Computed values

ZnCl adsorbed on W(110) | rev-vdW-DF2 | shortest bond from adsorbate Zn to surface W: 2.67 Å | shortest bond from adsorbate Cl to surface W: 2.52 Å | Zn-Cl bond length within the adsorbate: 2.42 Å